Computed values

Task: estimate the PET-MAD-S 1.6+D3(BJ) (machine-learned potential) result for AlNaP2SeS5 (space group P1).
Answer: ΔEf -0.80 eV atom⁻¹

Task: estimate the PET-OMAD-S (machine-learned potential) result for In2Ga2AlSb5 (space group Imm2).
Answer: ΔEf -0.10 eV atom⁻¹

Q: What does DFT-PBEsol give for Ca2ZnO3 (space group Cmc21)?
A: The ΔEf is -2.43 eV atom⁻¹.

Q: What does MACE-MPA-0 (machine-learned potential) give for ordered MgS0.25Se0.75 (space group R3m)?
A: The ΔEf is -1.29 eV atom⁻¹.

Q: What does DFT-HSE06 give for V3SnC2 (space group P63/mmc)?
A: The ΔEf is -0.46 eV atom⁻¹.

Task: estimate the DFT-r2SCAN result for InAgGeSe4 (space group I-4).
Answer: ΔEf -0.45 eV atom⁻¹

Q: What does DFT-HSE06 give for K4Cu4SeS3 (space group Imm2)?
A: The ΔEf is -0.84 eV atom⁻¹.

Q: What does rVV10 give for CuC2NH2Br (space group P-1)?
A: The ΔEf is -0.18 eV atom⁻¹.

Q: What does DFT-PBEsol give for cadmium orthogermanate (space group C2/m)?
A: The ΔEf is -1.29 eV atom⁻¹.

Task: estimate the DFT-PBEsol result for Al5Ga2Ag (space group Fmmm).
Answer: ΔEf 0.01 eV atom⁻¹

Task: estimate the BLYP result for Pt3Se2 (space group R32) (remark: doubtful: it includes the strain energy of another functional's geometry).
Answer: ΔEf 0.00 eV atom⁻¹

Task: estimate the PET-MAD-S 1.6 (machine-learned potential) result for WMoGeSi3 (space group Amm2).
Answer: ΔEf -0.27 eV atom⁻¹

Q: What does MS2 give for GaPt2Mg (space group P4/mmm)?
A: The ΔEf is -0.77 eV atom⁻¹.

Q: What does MACE-MPA-0 (machine-learned potential) give for Li2BaCaAs2 (space group P-3m1)?
A: The ΔEf is -1.02 eV atom⁻¹.

Q: What does PET-OMAD-S (machine-learned potential) give for SnCa2Te3 (space group Immm)?
A: The ΔEf is -1.18 eV atom⁻¹.

Task: estimate the DFT-HSE06 result for BaCuSn3 (space group I4mm).
Answer: ΔEf -0.42 eV atom⁻¹

Task: estimate the LAK result for ordered In0.8Al0.2N (space group R3m) (remark: doubtful: it includes the strain energy of another functional's geometry).
Answer: ΔEf -0.36 eV atom⁻¹

Task: estimate the BLYP result for AlGaSrS4 (space group P4/nbm).
Answer: ΔEf -1.39 eV atom⁻¹

Q: What does DFT-r2SCAN give for LuTeF (space group R-3m)?
A: The ΔEf is -2.72 eV atom⁻¹.

Task: estimate the WC result for MoHf3N4 (space group Pmm2) (remark: doubtful: it includes the strain energy of another functional's geometry).
Answer: ΔEf -1.45 eV atom⁻¹

Task: estimate the r2SCAN-L result for Ru5W3 (space group P-6m2) (remark: doubtful: it includes the strain energy of another functional's geometry).
Answer: ΔEf 0.10 eV atom⁻¹

Q: What does DFT-r2SCAN give for Zn2GaPN4 (space group I-4)?
A: The ΔEf is -0.59 eV atom⁻¹.

Q: What does PET-MAD-S 1.6 (machine-learned potential) give for Al3Cu2PtRh2 (space group Cmm2)?
A: The ΔEf is -0.59 eV atom⁻¹.

Q: What does mBEEF give for AlIn2NAs2 (space group P3m1) (remark: doubtful: it includes the strain energy of another functional's geometry)?
A: The ΔEf is -0.16 eV atom⁻¹.